First-principles data

| crystal | symmetry | system | theory | remark | result |
|---|---|---|---|---|---|
| ZrNbF6 | Fm-3m | +3% biaxial strain in the (001) plane | r²SCAN | - | density of states N(E) averaged over approximately E_F ± 0.2 eV 1.131 states/eV per atom |
| monoclinic TaMoS₄ | Pm | - | DFT-LDA | - | density of states N(E) averaged over approximately E_F ± 0.2 eV 0.449 states/eV per atom |
| CrZrCN | R3m | -1.5% biaxial strain in the (0001) plane, other dimensions held | r²SCAN+rVV10 | not the ground state | density of states N(E) averaged over approximately E_F ± 0.2 eV 0.281 states/eV per atom; mean magnitude of the group velocity on the Fermi surface 3.966 10⁵ m/s; spin polarization near the Fermi level 55.77 %; largest on-site spin moment 2.697 μ_B |
| tetragonal La₂ScO₂ | I4/mmm | - | WC | doubtful: a missing or small moment may come from starting with too little spin, or none | density of states N(E) averaged over approximately E_F ± 0.2 eV 1.716 states/eV per atom |
| tetragonal Ti₂MnIr | P4/mmm | - | GGA-PBE | doubtful | density of states N(E) averaged over approximately E_F ± 0.2 eV 0.212 states/eV per atom; mean magnitude of the group velocity on the Fermi surface 3.587 10⁵ m/s |
| trigonal HfZrSe₃Te | P3m1 | +0.5% biaxial strain parallel to (0001) | DFT-LDA | - | density of states N(E) averaged over approximately E_F ± 0.2 eV 0.194 states/eV per atom |
| L10 MnGa | - | at 6 GPa | DFT-LDA | - | density of states N(E) averaged over approximately E_F ± 0.2 eV 0.495 states/eV per atom; mean magnitude of the group velocity on the Fermi surface 4.959 10⁵ m/s; spin polarization near the Fermi level -27.52 %; largest on-site spin moment 2.372 μ_B |
| tetragonal PtNiCu₆ | P4/mmm | (001)-plane biaxial strain: +4.5%, cell clamped out of plane | GGA-PBEsol | - | density of states N(E) averaged over approximately E_F ± 0.2 eV 0.503 states/eV per atom; ΔE vs. the undeformed cell 50.70 meV/atom; average in-plane stress (σ_xx + σ_yy)/2 (tensile > 0) 13.82 GPa |
| trigonal ZrTeSe | P3m1 | - | DFT-LDA | - | density of states N(E) averaged over approximately E_F ± 0.2 eV 0.275 states/eV per atom; mean magnitude of the group velocity on the Fermi surface 4.507 10⁵ m/s |
| TiWO4 | Cmmm | on the lattice of TiVO4 | r²SCAN | - | density of states N(E) averaged over approximately E_F ± 0.2 eV 0.602 states/eV per atom |
| Na3As-type Rb3As | P63/mmc | +2% biaxial strain in the (0001) plane | GGA-PBEsol | doubtful | density of states N(E) averaged over approximately E_F ± 0.2 eV 0.105 states/eV per atom |
| trigonal CrMoN₂ | P3̄m1 | -3% biaxial strain parallel to (101̄0) | DFT-LDA | doubtful | density of states N(E) averaged over approximately E_F ± 0.2 eV 0.664 states/eV per atom; mean magnitude of the group velocity on the Fermi surface 4.279 10⁵ m/s |